BaCuO<sub>2</sub> (space group P4<sub>2</sub>/mmc, #131) was studied in r2SCAN linear response (remark: above the gap, and may be far too high), where its spin-wave bandwidth (linear response) equals 584 meV. CrMoO<sub>3</sub> (space group P-3, #147) was studied in r2SCAN linear response, where its spin-wave bandwidth (linear response) equals 469 meV, its Curie-Weiss temperature from linear response equals -846 K, its magnon velocity from linear response equals 33.2 km s⁻¹ and its molecular-field Néel point from a linear-response calculation equals 1903 K.